crystal & symmetry & system & functional & result \\
\hline
TiOsTe & F-43m & - & PET-OMat-S+D3(BJ) (machine-learned potential) & atomic volume 19 Å³ per atom \\
MgNbVO2F8 & Cm & +3.6% uniaxial strain along [100] & rVV10 & lowest optical phonon frequency at Γ (imaginary shown as negative) 44.18 cm⁻¹ \\
WPt3 intermetallic & No. 221 & - & r²SCAN & density of states N(E) averaged over approximately E_F ± 0.2 eV 1.530 states/eV per atom; average v_F 2.935 10⁵ m/s; direction-averaged Drude plasma frequency 5.493 eV; ρ_0λ averaged over transport directions 5.580 10⁻¹⁶ Ω m² \\
Sc3Pt2Ga intermetallic & No. 123 & - & MS1 & atomic volume 18 Å³ per atom \\
V2CPb & No. 194 & using the V2CSn cell parameters & HSE06 & calculated band gap 0.0 eV \\
Na2PbI4 & Cmmm & +1.2% biaxial strain in the (001) plane & HSE06 & calculated direct band gap 3.820 eV \\
Hf3ZrRu4Sb4 (hafnium zirconium ruthenium antimonide) & No. 215 & - & PET-MAD-S 1.6 (machine-learned potential) & Hill-averaged shear modulus G_H 36.17 GPa; VRH-averaged elastic modulus E 98.61 GPa; maximum phonon frequency at Γ (simulation cell) 179.3 cm⁻¹; ΔE_mix vs. F-43m HfRuSb and F-43m ZrRuSb 1.059 meV/atom; Poisson's ratio (Voigt–Reuss–Hill average) 0.363; v_L (polycrystal) 4.088 km/s \\
Cs4SiGeS6 & No. 8 & - & HSE06 & calculated band gap 3.7 eV \\
GaInBSb3 & No. 9 & - & HISS & calculated band gap 1.1 eV \\
Ir2CrGaO8 (iridium chromium gallium oxide) & No. 71 & - & PBEsol & ΔE_mix vs. Cmmm IrGaO4 and Cmmm IrCrO4 -6.354 meV/atom; Poisson's ratio (Voigt–Reuss–Hill average) 0.315; v_L (polycrystal) 6.718 km/s; aggregate shear-wave velocity V_S 3.494 km/s; θ_D^el 538.2 K \\
Sc2Sr3O5Te & No. 123 & - & HSE06 & E_form -3.1 eV/atom \\
LiCaAs (lithium calcium arsenide) & No. 129 & - & MS-B86bl & atomic volume 29 Å³ per atom \\